rev-vdW-DF2 on r²SCAN+rVV10 geometries run on sp²-hybridized amorphous BN, one N2 molecule, lowest-energy site in one cell, centered 3.13 Å from the nearest atom of the pristine glass, shortest contact N–B 2.97 Å (remark: not checked against measurements; the glass is a bond-switching model; for the intact gas, which may also react with the glass) finished: ΔE_sol (free gas → dissolved state, negative if exothermic) = -0.27 eV
optB86b-vdW on r²SCAN geometries run on TiAl₃ (space group #139), Ge-on-Ti substitution, rich limits from the elemental reference phases or the onset of spontaneous vacancy formation, neglecting secondary compound phases (remark: not checked against measurements) finished: heat of solution of bulk germanium at the Ti-rich limit = 2.61 eV, heat of solution of bulk germanium at the Al-rich limit = 1.00 eV
PBEsol on r²SCAN geometries run on excess Al atom in non-crystalline TeO₂, +1 charge state, Fermi level at the middle of the gap, averaged over supercells using the most stable site in each (remark: not checked against measurements; a learned potential made the glass) finished: dissolution energy relative to bulk Al = -4.61 eV, E_sol vs. isolated Al atom = -8.42 eV
r²SCAN on r²SCAN+rVV10 geometries run on porous low-k organosilicate glass (SiCOH) with two methyl groups per three Si atoms (simulated as Si₂₇C₁₈O₄₅H₅₄), one triplet O2 molecule, lowest-energy site in one cell, centered 2.6 Å from the nearest atom of the pristine glass, shortest contact O–H 2.58 Å (remark: not checked against measurements; the glass is a bond-switching model; the search can miss sites where the gas takes an electron or reacts) finished: ΔE_sol (free gas → dissolved state, negative if exothermic) = -0.05 eV
DD-PBE0 on r²SCAN geometries run on excess Ge atom in non-crystalline Si₃N₄, total cell charge 0, mean over cells of the lowest-energy site (remark: not checked against measurements; a learned potential made the glass; the guest binds to a flaw of the glass in some cells) finished: E_sol vs. isolated Ge atom = -1.75 eV
r²SCAN+rVV10 on rescaled r²SCAN geometries run on TiN (space group #225), bound Cl–vacancy pair, with the vacancy on the Ti site,, 6 N and 4 Ti around the Cl atom, energy to form the vacancy counted, Cl₂ gas as the Cl source, removed Ti placed in a pure Ti reservoir (remark: not checked against measurements) finished: solution energy E_sol excluding zero-point energy = 8.80 eV, solution energy including r2SCAN zero-point energy = 8.85 eV
PBEsol on r²SCAN geometries run on an extra Co atom in amorphous Si2N2O, charge +2, Fermi level at mid-gap, mean over cells' lowest sites (remark: not checked against measurements; a learned potential made the glass; the guest binds to a flaw of the glass in some cells; the glass settled further in some cells) finished: dissolution energy relative to bulk Co = 4.21 eV, E_sol vs. isolated Co atom = -1.61 eV
optB86b-vdW on r²SCAN geometries run on ZrN (space group #225), Ru-on-N substitution (remark: not checked against measurements) finished: heat of solution of ruthenium (references: bulk Ru, N₂) = 7.18 eV
PBEsol on rescaled r²SCAN geometries run on Pd2Si (space group P-62m), F trapped at a vacancy of Si, the lowest of the inequivalent Si sites, F next to 1 Si, host Si displaced off the lattice sites, including the vacancy's formation, F taken from F2 gas, removed Si referred to the pure element (remark: not checked against measurements) finished: solution energy E_sol excluding zero-point energy = 1.41 eV, solution energy including r2SCAN zero-point energy = 1.42 eV
PBEsol on r²SCAN geometries run on extra lead atom in porous organosilicate glass (SiCOH) with a 2:3 methyl-to-Si ratio, total cell charge 0, mean over cells of the lowest-energy site (remark: not checked against measurements; the glass is a bond-switching model) finished: dissolution energy relative to bulk Pb = 2.50 eV, E_sol vs. isolated Pb atom = -0.85 eV
r²SCAN on r²SCAN+rVV10 geometries run on SiBCN glass (H atomic fraction 8%, model stoichiometry Si₂₈B₂₄N₅₄C₈H₁₀), one H2 molecule, site of lowest insertion energy in one supercell, nearest atom of the unperturbed glass 2.39 Å from its center, tightest contact H–H 2.31 Å (remark: not checked against measurements; the glass is a bond-switching model; for the intact gas, which may also react with the glass) finished: ΔE_sol (free gas → dissolved state, negative if exothermic) = -0.06 eV
optB86b-vdW on r²SCAN geometries run on TaSi2 (space group P6222), Na on Ta's site (remark: not checked against measurements) finished: E_sol(Na), μ_Na = E_bulk(Na), μ_Ta = E_bulk(Ta) = 3.58 eV